Simulation summary

Sn₂TaSe₆ (#164) was studied in DFT-LDA, where its mean atomic volume equals 23.2 A^3/atom.

Within DFT (PBE), AlGaN₂ (#156) is found to have a m_h* (harmonic average over directions) of 0.611 mₑ.

Within PET-OMAD-S (machine-learned potential), TaW2Ge3Si3 (Cm) (remark: without LO-TO splitting) is found to have a highest optical phonon frequency at Γ of 375 1/cm.

Ge2TeSe (Pmc21) was studied in rev-vdW-DF2, where its lattice constant a equals 4.081 Å, its b lattice parameter equals 4.409 Å, its lattice constant c equals 11.59 Å, its crystal density equals 5.602 g cm⁻³, its avg. NN distance r_NN equals 2.639 Å and its shortest Te nearest-neighbour distance equals 2.798 Å.

Within HSE06@PBE, AlGa₂SbAs₂ (#8) (-1% equibiaxial strain in (001)) is found to have a calculated bandgap of 1.30 eV.

Within PBE+U, Ni₃LaSr₂O₇ (#25) is found to have a lattice constant a of 3.957 Å, a b lattice parameter of 11.54 Å and a lattice constant c of 3.883 Å.

GaIn₅N₆ (#8) was studied in DFT (PBE), where its mean atomic volume equals 15.3 A^3/atom.

AlIn₂P₂As (#156) was studied in PBE+D3, where its effective mass of electrons equals 0.06 mₑ.